{"compound": "a-InGaZnO (In:Ga:Zn = 2:1:3)", "system": "O atom (bonded to 3 In and 1 Zn; 3.11 Å from the defect) at an O vacancy (charge +2; the missing O was bonded to 2 In and 1 Zn; nearest metals Zn at 2.1 Å, In at 2.4 Å, In at 2.8 Å, Zn at 3.1 Å and Zn at 3.1 Å)", "method": "r2SCAN", "remark": "such values missed their lab check; a learned potential made the glass; includes a lasting rearrangement of the glass", "¹⁷O quadrupolar coupling constant C_Q [MHz]": 2.10, "electric-field-gradient (EFG) asymmetry η": 0.26}
{"compound": "bare rutile TiO2(110)", "system": "ligand transfer O* + COF2 → O-COF* + F*, which hands F to a top Ti atom (originally bonded to 5 O), 1.15 nm² cell", "method": "r2SCAN+rVV10", "remark": "not checked against measurements; sensitive to the slab's thickness", "pre-reaction adsorption energy, negative for a bound state [eV]": -1.27, "ΔE_rxn (separated reactants → product) [eV]": -2.50}
{"compound": "GaN, layered hexagonal, buckling suppressed by constraint, cation-site dopants Ca (16.7%) and Nb (8.33%)", "system": "fully relaxed Ga36Ca8Nb4N48 supercell, one special quasi-random structure", "method": "r2SCAN+rVV10", "remark": "not checked against measurements", "unit-cell parameter a [Å]": 3.459, "c-axis lattice constant [Å]": 4.640}
{"compound": "the gas-phase protolysis TaI5 + (CH3)3CNH2 → Ta((CH3)3CNH)I4 + HI", "method": "ωB97X-D3(BJ)", "r(Ta–I) of the reacting bond in the first reactant [Å]": 2.61, "Mayer bond order of the reacting Ta-I bond in the first reactant": 1.26, "q_Hirshfeld(Ta) in the first reactant [e]": 0.34, "internuclear distance of the reacting H–N bond in the second reactant [Å]": 1.02, "Mayer bond order of the reacting H-N bond in the second reactant": 0.99}
{"compound": "dissociation of adsorbed CH3OH into adsorbed CH3 and adsorbed OH on Ru(0001) bearing 2.5 acetylacetonate ligands per nm²", "system": "1.59 nm² cell, acac: acetylacetonate", "method": "r2SCAN+rVV10//rev-vdW-DF2", "remark": "not checked against measurements", "reaction energy relative to isolated adsorbed species, without coadsorbate interactions [eV]": -1.26}
{"compound": "PtSSe (Se-Pt-S from the bottom) on ZrS2 bilayer in AbC AbC stacking", "system": "site letters run upward, cations lowercase and anions uppercase, layers constrained to equal in-plane lattice constants", "method": "rev-vdW-DF2", "remark": "not checked against measurements", "VB edge position relative to E_vac on the upper side [eV]": -6.558, "CBM energy referenced to the top-surface vacuum level [eV]": -6.171}
{"compound": "a-Ga-Zn-O (cation ratio Ga:Zn = 5:1)", "system": "O atom (bonded to 2 Ga and 1 Zn at 1.82 to 1.99 Å) (the higher in coupling of 2 such), defect-free quenched configuration #3", "method": "HSE06 on r2SCAN geometries", "remark": "such values missed their lab check; a learned potential made the glass", "¹⁷O quadrupolar coupling constant C_Q [MHz]": 6.47}
{"compound": "Cu(P(CH3)3)Cp adsorbed on Al-terminated θ-CuAl2(001) precovered with 16.4 H per nm²", "system": "1.83 nm² cell", "method": "rev-vdW-DF2", "remark": "this method missed its lab check on clean surfaces; may include a further rebuilding of the surface", "formation energy (against Cu(P(CH3)3)Cp(g)) [eV]": -0.91, "change in adsorption energy relative to the clean surface (positive = weaker binding) [eV]": 0.86}
{"compound": "In2O3 (amorphous)", "system": "O atom (bonded to 4 In; 2.30 Å from the defect) at an O vacancy (charge +2; the missing O was bonded to 4 In; nearest metals In at 2.1 Å, In at 2.1 Å, In at 2.6 Å, In at 3.0 Å and In at 3.5 Å)", "method": "HSE06 on r2SCAN geometries", "remark": "such values missed their lab check; a learned potential made the glass", "¹⁷O quadrupolar coupling constant C_Q [MHz]": 3.07}
{"compound": "low quartz (silica)", "system": "Ge–Cu defect pair (Ge_{Si}–Cu_{i}), charge +2, spin 1/2, about C1 symmetry, nucleus: Cu with 4 O at 1.88 to 2.24 Å, part of the defect and with the most spin", "method": "DD-PBE0 on HSE06 geometries", "atomic spin population (Voronoi partitioning) [electrons]": 0.854}
{"compound": "InSb (F-43m) with Sn on 3.12% of the Sb sites (4.5×10²⁰ cm⁻³)", "system": "periodic array of neutral dopants, at the undoped r2SCAN+rVV10 lattice, no spin-orbit coupling", "method": "r2SCAN", "remark": "not checked against measurements", "band velocity renormalization v/v_undoped at the Fermi surface (corrected for Brillouin-zone folding)": 1.01, "band-unfolding weight on the Fermi surface [%]": 90, "Sn band character at EF [%]": 5.5, "pre-doping band weight on the replaced atom at EF [%]": 2.5}
{"compound": "HfO2", "space_group": "Pca21", "system": "La on Hf's site next to interstitial H, charge -2, C1 symmetry, local vibrational mode: the highest of 3", "method": "HSE06 at r2SCAN's lattice", "harmonic vibrational frequency [1/cm]": 1473}
{"compound": "bare InP(110)", "system": "N atom (in C6H18N3Ti; bonded to 2 C and Ti; one of 2 alike) of the adsorbed product of the step Ti(NMe2)4 → Ti(NMe2)3* + NMe2*, coverage 0.68 per nm²", "method": "HSE06 ΔSCF on r2SCAN+rVV10 geometries", "remark": "its lab check passed, but had no case like this; the product may have lower forms", "N 1s BE (vs. E_vac of the adsorbate-free surface, one-point calibration to experiment) [eV]": 403.44}
{"compound": "a-In-Zn-O (cation ratio In:Zn = 5:1)", "system": "O atom (bonded to 4 In at 2.17 to 2.42 Å), defect-free quenched configuration #3", "method": "HSE06 on r2SCAN geometries", "remark": "such values missed their lab check; a learned potential made the glass", "¹⁷O quadrupolar coupling constant C_Q [MHz]": 2.79}
{"compound": "an extra Ti atom in amorphous Hf41Si11N48", "system": "relaxed from the largest voids, mean over sites", "method": "RPBE on r2SCAN geometries", "remark": "the same calculation in r2SCAN missed its lab check; a learned potential made the glass; some hops end in hardly any well; single hops understate the barrier to diffusion", "lowest single-hop migration barrier [eV]": 1.16, "solution energy at the transition state of the lowest-barrier hop (bulk Ti reference) [eV]": 1.19}
{"compound": "V_N carrying 2 extra H atoms near the SiO2 interface with the polar faces of GaN", "system": "1.3 Å from the SiO2/Ga-face GaN(0001) interface (interface 1), on the GaN side", "method": "r2SCAN", "remark": "one site in one model; the defect moves or rebonds away from this site; includes a wider rearrangement of the stack; an unsure charge correction; the passivant doesn't stay bonded at the defect; its depth differs with its charge; not checked against measurements", "total detachment energy of 2 H to free atoms at unchanged charge state +3 [eV]": 3.79, "total detachment energy of 2 H to free atoms at unchanged charge state +2 [eV]": 4.86, "binding energy relative to 2 free H atoms (positive if bound), Fermi level at the VBM of GaN [eV]": 5.51}
{"compound": "the reaction CH2CO* → CH2C* + O* on Ir(100)", "method": "rev-vdW-DF2", "d(C–O) at the transition state for the bond being cleaved [Å]": 2.06, "magnitude of the TS imaginary frequency with the slab atoms held fixed [1/cm]": 396, "net charge on the adsorbate at the saddle point (Bader partitioning) [e]": -0.83, "ZPE correction to the forward barrier [eV]": -0.07}
{"compound": "clean (010) face of beta-Ga2O3", "system": "etch step PF3(g) → F (on 2 Ga) + PF2 (on 1 Ga and 1 O), with the surface's Ga-O parted (PF3 breaking its P-F bond), lateral cell size: 1.37 nm²", "method": "r2SCAN+rVV10", "remark": "not checked against measurements; the path starts from an adduct; the saddle covers only a later part of the step; the surface is metastable, as it has a lower form", "intrinsic activation barrier (referenced to the adsorbed reactants) [eV]": 0.16, "TS energy relative to isolated reactants [eV]": -1.14}
{"compound": "bare W(110)", "system": "band of the rock of CH3 bonded to Si (mixed with the rock of CH3 bonded to Si and W; the lower in wavenumber of 2 such; one mode per cell) at the reacting site after the step SiMe3(NMe2) → SiMe3* + NMe2*, 1.1 nm² cell", "method": "r2SCAN+rVV10", "remark": "not checked against measurements; the product may have lower forms", "IR intensity per cell with the field normal to the surface [km/mol]": 0.7}
{"compound": "lone niobium adatom on suspended monolayer 1H-MoTe2 with one oxygen dopant replacing an Te atom of the upper face", "method": "RPBE on r2SCAN+rVV10 geometries", "remark": "not checked against measurements; the top is a crossing of two electronic states; assumes that the spin changes freely", "ΔE‡ for passage through the sheet from the most stable site [eV]": 3.73}
{"compound": "interstitial fluorine at the Σ3 (111)[1-10] symmetric tilt grain boundary in NiAl with the CsCl structure", "system": "solute coverage 1.76 atoms/nm²", "method": "r2SCAN", "remark": "not checked against measurements", "segregation energy relative to the equivalent site in bulk NiAl (negative if bound), most stable site [eV]": -1.61}
{"compound": "interstitial O at the Σ3 (111)[1-10] symmetric tilt grain boundary in bcc Mo", "system": "one O atom per 0.17 nm² of boundary, pulled along its normal at 0 K with the lateral lattice held, 30-site bicrystal 4.5 Å across at its narrowest with boundaries 14 Å apart, strain counted from the clean bicrystal's length, tension positive", "method": "r2SCAN", "remark": "not fully relaxed", "normal stress at 15% strain [GPa]": 11.8, "normal stress at 18% strain [GPa]": 10.8}
{"compound": "a-In-Ga-O (cation ratio In:Ga = 2:1)", "system": "O atom (bonded to 2 In and 2 Ga; 3.26 Å from the defect) at an O vacancy holding one H (charge -1; as H on metal; the missing O was bonded to 4 In; nearest metals In at 2.0 Å, In at 2.2 Å, In at 2.4 Å, In at 2.6 Å and Ga at 3.4 Å)", "method": "r2SCAN", "remark": "such values missed their lab check; a learned potential made the glass; it may ionize in a larger cell; metals trap two of the electrons, and in HSE06 such forms are almost never as stable as charge +1; includes a lasting rearrangement of the glass", "¹⁷O quadrupolar coupling constant C_Q [MHz]": -2.13, "electric-field-gradient (EFG) asymmetry η": 0.79}
{"compound": "surface reaction HCN(ads) → CN(ads) + H(ads) on IrAl(110) (Al/Ir termination, Al precoverage 15.6 nm⁻²)", "system": "periodic surface cell of 1.02 square nanometres", "method": "harmonic transition-state theory on RPBE//rev-vdW-DF2", "remark": "the surface itself rearranges", "log10 kb (s⁻¹ per site, unit coverages) at 300 °C": -2.1}
{"compound": "a-Ga-Zn-O (cation ratio Ga:Zn = 1:1)", "system": "O atom (bonded to 1 Ga and 2 Zn; 3.42 Å from the defect) at an O vacancy (charge +2; the missing O was bonded to 1 Ga and 2 Zn; nearest metals Ga at 2.3 Å, Zn at 2.4 Å, Zn at 2.9 Å, Ga at 2.9 Å and Ga at 3.1 Å)", "method": "HSE06 on r2SCAN geometries", "remark": "such values missed their lab check; a learned potential made the glass", "¹⁷O quadrupolar coupling constant C_Q [MHz]": 5.24}
{"compound": "Co(CO)3(NO)(a) → Co(CO)3(a) + NO(a), CoSi2(110), Co/Si termination", "method": "harmonic transition-state theory on r2SCAN+rVV10//rev-vdW-DF2", "remark": "the same calculation in rev-vdW-DF2 missed its lab check on barriers; a bond is so stretched that an adsorbate may be little more than its pieces; a ligand is bound by another atom than usual; the saddle has no imaginary mode on a rigid slab; it probably has a faster way to split", "log10(k1/s⁻¹), forward step, T = 200 °C": 12.1, "log10(k1/s⁻¹), forward step, T = 300 °C": 12.1, "log10(k1/s⁻¹), forward step, T = 400 °C": 12.2}
{"compound": "wurtzite aluminum nitride", "space_group": "P6_3mc", "system": "Hf–Zn defect pair (Hf_{Al}–Zn_{Al}), charge +1, spin 1/2, about Cs symmetry, nucleus: N with 3 Al at 1.90 Å and 1 Zn at 2.19 Å, with the most spin", "method": "HSE06", "net p-electron spin within the atom's projector augmented-wave sphere [electrons]": 0.404}
{"compound": "dimerized Si(100)-(2×1) with one terminal Si-Cl bond per dimer atom", "system": "etch step (*Si)2(*SiCl)CCl + HCl(g) → (*Si)2CHCl + *SiCl2 (HCl breaking the C-Si dimer bond; C in place of the reacting Si atom), lateral cell size: 1.18 nm²", "method": "r2SCAN+rVV10", "remark": "not checked against measurements", "pre-reaction adsorption energy (negative = favorable) [eV]": -0.16, "ΔE (separated reactants → product) [eV]": -1.41}
{"compound": "regular Si-O bond near the interface of SiO2 on Si0.5Ge0.5(001) strained to Si", "system": "0.6 Å into the Si0.5Ge0.5 from interface 1, total charge 0, reaction: Si-O + H2O → Si-OH + H-O", "method": "HISS", "remark": "one path at one site in one model; not checked against measurements", "relative energy of the initial state (zero: separated neutral site and H2O gas molecule) [eV]": 0.14, "TS energy referenced to the separated reactants, neutral site and gas-phase H2O [eV]": 1.86, "FS energy referenced to the separated reactants, neutral site and gas-phase H2O [eV]": 1.20}
{"compound": "system of one O atom and a single unsupported 1H-WSe2 sheet without defects", "method": "RPBE-D3(0) on r2SCAN+rVV10 geometries", "remark": "r2SCAN+rVV10 missed the one such barrier measured; the highest hop lies on one face, not in the crossing; partly strain, at r2SCAN+rVV10's lattice constant", "energy at the permeation saddle point (free-atom limit taken as zero) [eV]": -0.92, "energy at the through-sheet transition state with respect to half an O2 molecule [eV]": 1.96}
{"compound": "titanium monosilicide", "space_group": "Pnma", "system": "Ag substituting for Si (Ag_{Si}), rich limits from the elemental reference phases or the onset of spontaneous vacancy formation, neglecting secondary compound phases", "method": "optB86b-vdW on r2SCAN geometries", "remark": "not checked against measurements", "solution energy of Ag under Ti-rich conditions, relative to bulk Ag [eV]": 0.88, "solution energy of Ag under Si-rich conditions, relative to bulk Ag [eV]": 2.42}
{"compound": "TiN(111), with a full layer of NH in the places of the next N", "system": "C atom (in C4H13N2Si; bonded to 3 H and N; one of 4 alike) of the adsorbed product of the step N-H* + SiH(NMe2)3 → N-SiH(NMe2)2* + HNMe2, coverage 1.08 per nm²", "method": "RPBE ΔSCF on r2SCAN+rVV10 geometries", "remark": "its lab check passed, but had no case like this; an idealized termination; the product may have lower forms; the hole is probably overscreened in this small cell", "binding energy of the C 1s photoemission line (zero at the Fermi level, calibrated using one measured line) [eV]": 286.82}